First-principles data

Q: What does PET-OMat-S (machine-learned potential) give for the (11-20) surface of In2NSb [R3m] (3.9 Å film)?
A: The surface energy is 0.16 J/m2.

Q: What does PBE+D3(BJ) give for ordered InTe0.5Se0.5 [R3m]?
A: The elastic constant C44 is 11.06 GPa and the Poisson's ratio (Hill average) is 0.261.

Q: What does GGA-PBEsol give for LiLu2Pt (110) [Fm-3m] (4.8 Å thick film)?
A: The work function is 3.40 eV.

When Si2W (I4/mmm) is measured, the work function is 4.62 eV.
Q: What does GGA-PBE give for beta-Si2W (0001) (11.1 Å thick film)?
A: The work function is 4.32 eV.